First-principles data

strontium-doped TiO$_{2}$ anatase (1 Sr in place of titanium and 1 vacant oxygen site in 8 formula units), lowest arrangement found, stress-free, space group P1, the ideal anatase cell's axes a ≤ b
functional: r²SCAN+rVV10
remark: this method missed its lab check; the anatase cell is probably only metastable; the anatase cell is partly reconstructed
a-axis soft-mode frequency: 216 cm⁻¹
soft-mode wavenumber along b: 222 cm⁻¹
c-axis soft-mode frequency: 302 cm⁻¹
proportion of the ionic dielectric response along a arising from the soft phonon: 0.13
fraction of the b-axis ionic permittivity due to the soft mode: 0.22
soft-mode fraction of the ionic dielectric constant along c: 0.16

the gas-phase dissociative electron attachment e⁻ + InEt → In⁻ + C2H5
functional: PBE0-D3(BJ)//ωB97X-D3(BJ)
remark: not checked against measurements; an atom's spin-orbit lowering may be too small
reaction threshold energy from thermochemistry at 0 K: 1.48 eV